Calculated properties

compound  case  theory  remark  equilibrium defect charge state for EF at the orthorhombic HfO2 VBM [e]  lowest-formation-energy charge state at the CBM of orthorhombic HfO2 [e]
O vacancy near the interface of orthorhombic HfO2(100) on amorphous SiO2  0.4 Å into the orthorhombic HfO2 from interface 2, at a site bonded to 2 Hf  DFT-r2SCAN  one site in one model; shallow levels aren't counted  2  -2